| Formula | Case | Method | Remark | Result |
|---|---|---|---|---|
| free-standing Hf0.5Zr0.5O2 slab (parent phase: monoclinic P21/c, orientation: (111), cation layers: 5) | Hf and Zr in alternate planes, with 3 NH3 taken up on each face per 49 Å² cell | r²SCAN+rVV10 | the same calculation in HSE06 missed its lab check; sensitive to the arrangement of H; the k-mesh can miss a band edge | bulk-based ionization potential (IP) of the surface with higher E_vac 5.09 eV; E_vac − E_VBM(bulk) on the side with the lower vacuum level 4.50 eV |
| t-ZrO2 (112) slab in vacuum (P42/nmc, 3 cation layers) | indexed on a 3.6 × 3.6 × 5.2 Å cell, bare, held to its symmetry | HSE06 on r²SCAN+rVV10 geometries | not checked against measurements; keeps its phase only while its symmetry is held; the k-mesh can miss a band edge | energy from the valence band maximum to the vacuum level (average of both surfaces) 6.61 eV; EA (average of both surfaces) 1.77 eV; theoretical bandgap energy (counting any surface states) 4.84 eV |
| a free-standing (100) film of 6 cation layers cut from non-polar orthorhombic (Pbcn) HfO2 | indexed on a 4.9 × 5.7 × 5.2 Å cell, at +3% biaxial strain, bare | r²SCAN+rVV10 | the same calculation in HSE06 missed its lab check; the k-mesh can miss a band edge | mean bulk-based ionization potential (IP) of the top and bottom surfaces 8.09 eV |